First-principles data

Calculations on a (110) slab of HfGeTe4 in Cmc21, #36 (3.8 Å film) with PET-MAD-S 1.6 (machine-learned potential) yield a surface energy of 0.36 J m-2.
Calculations on a (111) slab of AuSn2 in Fm-3m, #225 (11.6 Å film) with r2SCAN+SOC (remark: doubtful: it includes the strain energy of another functional's geometry) yield a surface energy of 0.36 J m-2.
With PBE, we obtain for a (110) slab of In2Si2O7 in C2/m, #12 (10.4 Å film) (remark: doubtful: it includes the strain energy of another functional's geometry) a surface energy of 0.70 J m-2.
Calculations on a (010) slab of HfZrN2 in C2/m, #12 (8.1 Å film) with PET-OMAD-S (machine-learned potential) yield a surface energy of 2.81 J m-2.
With PBEsol, we obtain for a (100) slab of InAl2PAs2 in I-4m2, #119 (4.1 Å film) a surface energy of 0.63 J m-2.
With PBE, we obtain for the (110) surface of beta-Ga2O3 in C2/m (12.0 Å film) (remark: doubtful: the cells may differ in a second way, such as a distortion that only some of them made, so their differences needn't come from the stated change) a surface energy of 1.33 J m-2.
With LDA, we obtain for a (11-20) slab of InGaMgO4 in R3m, #160 (5.0 Å film) (remark: doubtful: it includes the strain energy of another functional's geometry) a surface energy of 1.54 J m-2.
With PBEsol, we obtain for the (001) surface of rock-salt TiN in Fm-3m (10.6 Å film) (remark: doubtful: it includes the strain energy of another functional's geometry) a surface energy of 1.54 J m-2.